crystal & space group & theory & atomic volume [Å3/atom] \\
\hline
ordered PbSiSe$_{1.5}$Te$_{1.5}$ & Cm, #8 & rVV10 & 29.3 \\